First-principles data

With GGA-PBE, we obtain for NaLiNi2O4 (sodium lithium nickel oxide) (P2/m) a density of states N(E) averaged over approximately EF ± 0.2 eV of 0.429 states/eV per atom, a spin polarization near the Fermi level of 94.22 % and a largest single-site spin moment (m_max) of 1.185 Bohr magnetons.

In experiments on MgTe (F-43m), the band gap is 3.4 eV (zincblende, direct, low temperature). Calculations on B3 magnesium telluride with HSE06@PBE yield a computed lowest direct band-gap energy E_dir of 3.240 eV.

With GGA-PBE, we obtain for AlIn (R-3m) a D_calc of 5.289 g/cc and an average distance from each atom to its closest neighbor of 3.087 angstrom.

With GGA-PBEsol, we obtain for PbHfH6 (lead hafnium hydride) (C2/m) a density of states N(E) averaged over approximately EF ± 0.2 eV of 0.098 states/eV per atom.

Calculations on a 2D sheet of Bi2PCl2I with r²SCAN yield a computed lowest direct band-gap energy E_dir of 1.595 eV.

Calculations on ZrTi3Si2Ge2 (Pmm2) (external pressure of 16 GPa) with GGA-PBE yield a distance from zirconium to the furthest atom in its first coordination sphere of 2.863 angstrom and a relative change in volume ΔV/V0 of -11.51 %.

With PBE+U, we obtain for CsMnCoF5 (cesium manganese cobalt fluoride) (Imma) a total magnetic moment per atom of 0.25 μB/atom.

Calculations on CaCdSnH2 (calcium cadmium tin hydride) (P3m1) (fixed SrCdSnH2 cell) with HSEsol yield a computed VBM–CBM gap of 0.00 eV.

Calculations on CSi9 (I-4) with r²SCAN (remark: without LO-TO splitting) yield an ω_max(Γ) of 688 1/cm.

Calculations on ZrSi2O6 (C222) (external pressure of 4.5 GPa) with PET-OMAD-S (machine-learned potential) yield a V/N of 16.3 Å^3/atom.

Calculations on Sr2HfMnO6 (strontium hafnium manganese oxide) (P4/mmm) (external pressure of 20 GPa) with r²SCAN (remark: not the ground state; doubtful) yield a density of states N(E) averaged over approximately EF ± 0.2 eV of 0.036 states/eV per atom and a spin polarization near the Fermi level of 11.86 %.

Calculations on HfGe2SiO8 (Cmmm) (uniaxial [010] strain of +3.6%) with GLLB-SC yield an average electron effective mass of 0.37 m_0.

Calculations on YLuTa2O8 (P2) (+2.4% biaxial strain in the (010) plane, other dimensions held) with HSE06@PBE yield a computed VBM–CBM gap of 5.99 eV.

With GGA-PBEsol, we obtain for ordered Ta0.5Nb0.5 (P4/nmm) (biaxially strained by -1% in the (001) plane) a density of states N(E) averaged over approximately EF ± 0.2 eV of 1.452 states/eV per atom.

Calculations on La2CdGeO6 (P4/mmm) with PW91 (remark: doubtful: it includes the strain energy of another functional's geometry) yield a ΔHf of -2.18 eV per atom.

With LAK, we obtain for ScNbO4 (P-4m2) (at 20 GPa) a V/N of 10.1 Å^3/atom.

With GGA-PBEsol, we obtain for ThCr2Si2-type SrCo2P2 a total magnetic moment per atom of 0.16 μB/atom.

With GGA-PBEsol, we obtain for Co2ZrSi2 (I4/mmm) (+3% biaxial strain in the (001) plane, other dimensions held) an electronic DOS g(EF) of 0.695 states/eV per atom, a strain energy Es of 31.64 meV per atom and a mean in-plane stress σ∥ (positive = tensile) of 11.70 GPa.

With GGA-PBE, we obtain for ordered HgS0.5Se0.5 (R-3m) (remark: doubtful) a ΔHf of 0.01 eV per atom.

With GGA-PBEsol, we obtain for TaNbTiN3 (tantalum niobium titanium nitride) (P-62c) a V/N of 10.9 Å^3/atom.

Calculations on the W-Ru-Ir compound WRuIr2 (Pmm2) (uniaxially strained by +2% along [001], zero transverse strain) with r2SCAN+rVV10 yield a density of states N(E) averaged over approximately EF ± 0.2 eV of 0.535 states/eV per atom and a Fermi velocity averaged over the Fermi surface of 5.308 10⁵ m/s.

When WS2 (R3m) is measured, the optical gap is 2.07 eV (3R). With HSE06@PBE, we obtain for rhombohedral tungsten(IV) sulfide a computed VBM–CBM gap of 1.47 eV.

With GGA-PBE, we obtain for K2TaNbO6 (potassium tantalum niobium oxide) (P4/mmm) (external pressure of 5 GPa) a V/N of 12.7 Å^3/atom.

Calculations on YHF (F-43m) (at 12 GPa) with optB86b-vdW yield a V/N of 11.7 Å^3/atom.

With r2SCAN+rVV10+SOC, we obtain for Mo5B6 (molybdenum boride) (Cmmm) (remark: doubtful: it includes the strain energy of another functional's geometry) a ΔHf of -0.48 eV per atom.

Calculations on AuP2SbSe6 (C2) with r2SCAN+D3(BJ) yield a hole effective mass (harmonic mean over directions) of 0.809 m_0.

With PET-MAD-S 1.6 (machine-learned potential), we obtain for ordered Ga0.625Al0.375N (P3m1) a V/N of 11.0 Å^3/atom.

With vdW-DF-cx, we obtain for ReO3-type tungstia (uniaxially strained by -4.5% along [001], zero transverse strain) a lowest zone-centre optic mode frequency (negative when imaginary) of -337.6 1/cm.

Calculations on Mn2PAs (Pmn21) (+3% biaxial strain in the (001) plane) with GGA-PBEsol yield a total magnetic moment per atom of 0.81 μB/atom.

Calculations on Mo2Ru2CN3 (P3m1) with TPSS yield a density of states N(E) averaged over approximately EF ± 0.2 eV of 0.830 states/eV per atom.

Calculations on elpasolite caesium silver indium chloride (uniaxial [111] strain of +2%) with GGA-PBEsol yield a computed lowest direct band-gap energy E_dir of 0.798 eV.

Calculations on the Fe-Mn compound Fe3Mn (P4/mmm) with GGA-PBEsol yield a D_calc of 8.613 g/cc, an average distance from each atom to its closest neighbor of 2.406 angstrom, a unit cell dimension a of 3.943 angstrom, a lattice parameter c of 2.759 angstrom and a Mn-site bond length averaged over the 8 nearest neighbours of 2.406 angstrom.